Calculations on BeCNb3 (Cmcm, No. 63) with r2SCAN yield a formation energy of -0.4 eV/atom.
Calculations on a MoS2/PtTeS heterobilayer with HSE06 with r2SCAN's spin-orbit shift yield a computed lower sheet's gap of 1.23 eV and a computed upper sheet's gap of 2.07 eV.
Calculations on GaN3TiZn (Cc, No. 9) with a fit to the RPA's screening (on r2SCAN's bands) yield an inverse range of the screening of 1.42 Å⁻¹.
With r2SCAN+rVV10, we obtain for Fm-3m BaTe(100) on R-3m RbLaO2(10-11), fit 2 a work of separation of 0.452 J/m², a shortest distance across of 2.56 Å and an interface dipole of 2.04 eV.
With a dielectric-dependent hybrid + SOC, we obtain for β-Al0.25Ga1.75O3/β-Al1.25Ga0.75O3 on β-AlGaO3(001) an electron barrier from the first layer into the second of 1.01 eV, a computed first layer's gap of 5.45 eV and a computed second layer's gap of 6.64 eV.
Calculations on a LaS(100)/WB2(0001) junction, coincidence cell 2 with r2SCAN+rVV10 yield a work of separation of 2.48 J/m², a shortest distance across of 2.68 Å and a contact potential of -4.38 eV.
With r2SCAN+rVV10, we obtain for P-3m1 Ba3MgNb2O9(01-11) on Pm-3m BaSnO3(100) a work of separation of 2.96 J/m², a shortest distance across of 2.01 Å and an interface dipole of -2.13 eV.
With r2SCAN+rVV10, we obtain for a NdZn(110)/HfO2(011) (Pbca) junction a shortest distance across of 2.31 Å and an interface dipole of 0.393 eV.
With r2SCAN+rVV10 with HSE06 band edges, we obtain for Ba2MgWO6(100) with a ZnSe(110) overlayer, coincidence cell 3 a valence offset (film less substrate) of 0.893 eV and a conduction offset (film less substrate) of -1.05 eV.
With r2SCAN+rVV10, we obtain for a PtO2/CdPSe3 heterobilayer a binding energy of 15.4 meV/Å², a spacing of 3.03 Å and an interface dipole of 0.189 eV.
Calculations on a VSe2 contact to 1L-GaSe with r2SCAN+rVV10 with HSE06 band edges (remark: this method failed a lab check: a barrier's change between two contacts, against spectra) yield an electron barrier of 1.74 eV and a hole barrier of 1.25 eV.
Calculations on a PdTe2(0001)/SnO2(110) junction with r2SCAN+rVV10 yield a shortest distance across of 2.12 Å and an interface dipole of -1.10 eV.
Calculations on P63/mmc Cr2AlC(0001) on C2/c Ta2O5(100) with r2SCAN+rVV10 yield a shortest distance across of 1.97 Å and an interface dipole of 0.158 eV.
Calculations on P63mc BeO(10-10) on R-3m Cs2O(10-14), fit 3 with r2SCAN+rVV10 with HSE06 band edges yield a valence offset (film less substrate) of -1.92 eV and a conduction offset (film less substrate) of 5.41 eV.
With r2SCAN+rVV10, we obtain for a Pt(110)/CsPbF3(110) junction a shortest distance across of 2.10 Å and an interface dipole of 1.29 eV.
Calculations on LuNiSb(110) with a LiI(110) overlayer, coincidence cell 3 with r2SCAN+rVV10 with HSE06 band edges yield a valence offset (film less substrate) of -3.27 eV and a conduction offset (film less substrate) of 1.35 eV.
With r2SCAN, we obtain for Ga3N2Nb6 (P-31m, No. 162) a formation energy of -0.6 eV/atom.
Calculations on a GdScO3(100)/La2Si2O7(011) junction with r2SCAN+rVV10 yield a work of separation of 1.50 J/m², a shortest distance across of 2.20 Å and an interface dipole of 3.19 eV.
With r2SCAN+rVV10, we obtain for a NaCl(100)/CuBr(110) junction, coincidence cell 2 a work of separation of 0.186 J/m², a shortest distance across of 2.33 Å and an interface dipole of -0.857 eV.
With r2SCAN+rVV10, we obtain for I41/amd HfSiO4(101) on F-43m CdTe(110) a work of separation of 0.444 J/m², a shortest distance across of 2.37 Å and an interface dipole of -0.358 eV.
With r2SCAN+rVV10, we obtain for a Co2MnSi(111)/CaF2(111) junction (remark: this method failed a lab check: work of separation) a work of separation of 1.10 J/m².
Calculations on P63/mmc Ti(0001) on F-43m ZnS(111)A, fit 2 with r2SCAN+rVV10 with HSE06 band edges (remark: this method failed a lab check: a barrier's change between two metals on one substrate) yield an electron barrier of 0.911 eV and a hole barrier of 2.49 eV. As measured, Ti on ZnS has a Schottky barrier for electrons of 1.1 eV (298 K, vacuum-cleaved surface, photoresponse).
With r2SCAN+rVV10 with HSE06 band edges, we obtain for an Au(110) contact on BeTe(110) (remark: this method failed a lab check: a barrier's change between two metals on one substrate) an electron barrier of 1.65 eV and a hole barrier of 0.738 eV.
With r2SCAN+rVV10, we obtain for Ir(001) on ThO2(110) (fluorite structure) (remark: this method failed a lab check: a work of adhesion's change between two substrates) a work of separation of 1.66 J/m², a work of adhesion (at most twice the metal's surface energy) of 1.66 J/m² and a contact angle of 122 degrees.
Calculations on Cmc21 Zn2PN3(100) on P63mc GaN(10-10) with r2SCAN+rVV10 with HSE06 band edges yield a valence offset (film less substrate) of 0.148 eV and a conduction offset (film less substrate) of 1.16 eV.
With r2SCAN+rVV10 with HSE06 band edges, we obtain for cubic PbTiO3(100) with a MgAl2O4(100) overlayer a valence offset (film less substrate) of -2.62 eV and a conduction offset (film less substrate) of 1.94 eV.
Calculations on a LiF(100)/AgInTe2(001) junction with r2SCAN+rVV10 yield a work of separation of 0.121 J/m², a shortest distance across of 3.19 Å and an interface dipole of -0.117 eV.
With r2SCAN+rVV10, we obtain for Ni(001) on Y2SiO5(−111) (X2 oxyorthosilicate type) a spacing of 1.71 Å.
With r2SCAN+rVV10 with HSE06 band edges, we obtain for CsBr(110) with a K2O(110) overlayer a valence offset (film less substrate) of 2.31 eV and a conduction offset (film less substrate) of -0.0456 eV.
With r2SCAN+rVV10 with HSE06 band edges, we obtain for Sr2TiO4(001) with a cubic ZnS(100) overlayer a valence offset (film less substrate) of 1.14 eV and a conduction offset (film less substrate) of 1.01 eV.
With r2SCAN+rVV10, we obtain for a BaBiO3(001)/ZnGa2O4(111) junction, coincidence cell 3 a work of separation of 2.59 J/m², a shortest distance across of 1.95 Å and an interface dipole of -0.969 eV.
Calculations on the Ba–BP(001) interface with r2SCAN with HSE06 band edges (remark: this method failed a lab check: a barrier's change between two contacts on one III–V crystal; this method failed a lab check: a barrier's change between two nitrides or other such compounds on Si or Ge) yield an electron barrier of 1.16 eV and a hole barrier of 0.788 eV.